First-principles data

- Sc6InAlN8 (space group Pmmm, orthorhombic), neutral nitrogen-site vacancy (next to 2 Al and 4 Sc), pure-element reservoirs, 32-atom supercell: revPBE (remark: doubtful: it includes the strain energy of another functional's geometry) E_f 3.42 eV
- ilmenite-type MgGeO3 (space group R-3, rhombohedral), (0001) slab, film thickness 4.6 Å: LDA electron affinity χ 1.63 eV
- Ni2Al5 (space group I4/mmm, tetragonal): LDA E_form -0.40 eV/atom
- FePt2Ni (space group Pmm2, orthorhombic): PBEsol V/N 13.3 Å^3/atom
- Ba2ZrSnO6 (space group Fm-3m, cubic): WC VRH shear modulus G 95.96 GPa, Young's modulus (Voigt–Reuss–Hill average) 238.3 GPa, Hill-averaged Poisson ratio 0.242, polycrystalline longitudinal sound velocity 6.505 km s⁻¹, shear sound speed (polycrystalline) 3.797 km s⁻¹, Debye temperature (elastic) 514.3 K
- HfMoCN (space group P3m1, trigonal): r2SCAN mean density of states in a window of roughly ±0.4 eV centred on E_F 0.366 states/eV per atom
- geikielite (MgTiO3) (space group R-3, rhombohedral), substitutional phosphorus on the oxygen site, P doping level: 16.7%: HSE06 (remark: doubtful) calculated largest eigenvalue gap in the neighborhood of the Fermi level 1.530 eV; vs observed: undoped MgTiO3 (geikielite, R-3): band gap 3.7 eV
- ordered Cd0.5Zn0.5S (space group R3m, rhombohedral): PBE calculated energy gap 1.34 eV